Computed values

We ran DFT (PBEsol) on the Ni-Pd compound NiPd [R3̄m, No. 166] and found that its volume is 12.7 Å³/atom. We ran DFT (PBEsol) on TiWN₂ (titanium tungsten nitride) [P6̄m2, No. 187] and found that its volume is 11.2 Å³/atom.